DFT results

* PrZn (Pm-3m): GGA-PBE enthalpy of formation -0.3 eV per atom